DFT results

| compound | space group | theory | F<sub>vib</sub>(50 K) [meV/atom] | F<sub>vib</sub>(100 K) [meV/atom] | F<sub>vib</sub>(200 K) [meV/atom] | F<sub>vib</sub>(298 K) [meV/atom] | F<sub>vib</sub>(600 K) [meV/atom] | F<sub>vib</sub>(1000 K) [meV/atom] |
|---|---|---|---|---|---|---|---|---|
| Pd<sub>4</sub>Zr<sub>2</sub>HfSb<sub>4</sub> | I-42m | r2SCAN meta-GGA | 26 | 22 | 1 | -32 | -175 | -424 |
| inverse perovskite Sm3InN | - | r2SCAN meta-GGA | 28 | 23 | -1 | -35 | -183 | -438 |
| TaVO4 | P21/c | r²SCAN+U | 70 | 68 | 61 | 46 | -36 | -198 |
| BaTi4(PO4)6 | R-3 | r2SCAN meta-GGA | 92 | 91 | 83 | 70 | -2 | -150 |
| Cu<sub>5</sub>Na<sub>8</sub>O<sub>10</sub> | Cm | r2SCAN meta-GGA | 55 | 53 | 41 | 21 | -78 | -266 |
| Zn<sub>2</sub>LiRbO<sub>3</sub> | P4<sub>2</sub>/mnm | r2SCAN meta-GGA | 56 | 54 | 42 | 21 | -78 | -268 |
| Sc2CF2 | R-3m | r²SCAN+rVV10 | 61 | 61 | 53 | 38 | -46 | -215 |
| FeMg<sub>6</sub>O<sub>8</sub> | Fm-3m | r²SCAN+U | 76 | 76 | 71 | 61 | -6 | -149 |